Calculated properties

Q: What does LAK on r2SCAN geometries give for an In atom (neighbours O at 2.03, 2.16, 2.18 and 2.27 Å; nearest metal Zn at 2.80 Å; 1.98 Å from the defect) with the most spin in its sphere at an O vacancy (charge +1; the missing O was bonded to 1 In and 2 Zn; nearest metals Zn at 1.5 Å, In at 2.0 Å, Zn at 2.6 Å, Zn at 3.3 Å and Zn at 3.4 Å) in amorphous indium gallium zinc oxide with an atomic ratio of In:Ga:Zn = 2:1:3 (remark: not checked against measurements; a learned potential made the glass; it may ionize in a larger cell; the isotropic part lacks core polarization; this form is never the stable one in HSE06)?
A: The ¹¹⁵In isotropic hyperfine coupling constant is 2058 MHz, the principal value of A(¹¹⁵In) with the smallest magnitude is 1993 MHz, the ¹¹⁵In hyperfine coupling tensor principal component (intermediate in magnitude) is 1999 MHz and the A_max(¹¹⁵In) (hyperfine principal value of largest magnitude) is 2181 MHz.

Q: What does RPBE//rev-vdW-DF2 give for the reaction SiH3SiH2* → SiH3* + SiH2* on Si-terminated C54-TiSi2(111)?
A: The forward barrier Ea,fwd, referenced to the adsorbed reactant is 0.15 eV.

Task: estimate the PBEsol on r2SCAN geometries result for 1/2[1-10](110) slip in C [#227] (remark: not checked against measurements).
Answer: unstable stacking-fault energy, relaxed only along the normal 13345 mJ/m²

Task: estimate the DD-r2SCAN result for an interstitial tungsten atom in wurtzite GaN [#186] (net magnetization 0 μB (q = +4), 1 μB (q = +3), metastable geometry for q = +4) (remark: such values missed their lab check).
Answer: E_rel (q = +4, from the q = +3 geometry) 0.66 eV, electron–phonon coupling strength (Huang–Rhys factor) in charge state +4, from the geometry of charge state +3 21, effective phonon energy ħΩ in charge state +4, along the +4/+3 configuration coordinate 27 meV, E_rel (q = +3, from the q = +4 geometry) 0.71 eV, electron–phonon coupling strength (Huang–Rhys factor) in charge state +3, from the geometry of charge state +4 22 and effective phonon energy ħΩ in charge state +3, along the +4/+3 configuration coordinate 28 meV

Q: What does PBEsol ΔSCF on r2SCAN+rVV10 geometries give for a surface O atom (bonded to Si, and to Al of the adsorbate; 0.3 Å below the adsorbate-free surface's top heavy atom) beside the adsorbed product of the step O-H* + AlMe2(OiPr) → O-AlMe(OiPr)* + CH4 on low-cristobalite SiO2 (101) facet terminated by single silanols at 4.9/nm² (coverage 0.61 × 10¹⁴ cm⁻²) (remark: its lab check passed, but had no case like this; the product may have lower forms)?
A: The O 1s core ionization energy (relative to the vacuum level of the surface with no adsorbate, calibrated using one experimental peak) is 536.76 eV and the ΔEB(O 1s) relative to the substrate line is -1.18 eV.

Task: estimate the ωB97M-V/C-PCM//B3LYP-D4 result for the aqueous cleavage of the Si-N bond of Si(NH2)2(OH)-NHSiH3 (a cluster model of silicon nitride) by HO2⁻ (keeping its O-O bond) (3 further explicit waters, etchant at 1 mol/L, associative path) (remark: this method missed its lab check; the change with temperature is unreliable; ωB97M-V's Si-N barriers are far below those from measured etch rates).
Answer: log10 of the Eyring rate constant per bond (s⁻¹) at 80 °C and 1 M etchant 2.6

Q: What does r2SCAN ΔSCF on HSE06 geometries give for an N atom (bonded to 1 H at 1.01 Å and 2 Si at 1.71 to 1.75 Å; 5.1 Å from the defect's centre; 2.9 Å into the amorphous Si3N4 from the interface) at an N vacancy (charge -1; 5.8 Å into the amorphous Si3N4 from the interface) in a stack of SiO2/Si3N4 stack (remark: atoms' shifts narrowly missed their lab check; one small model of the interface)?
A: The N 1s CLS vs. mean BE inside defect-free a-Si3N4 is 0.24 eV.

Task: estimate the r2SCAN on r2SCAN+rVV10 geometries result for a surface W atom (bonded to 10 W, and to C and Ru of the adsorbate; 0.1 Å above the adsorbate-free surface's top heavy atom) beside intact adsorbed Ru(EtCp)2 on pristine W(110) (coverage 0.88 × 10¹⁴ cm⁻²) (remark: partly dissociated, with a bond stretched by over 18%).
Answer: W Bader charge (ground state) 0.25 e and QTAIM charge of W in the presence of the core hole, including the hole's charge -0.34 e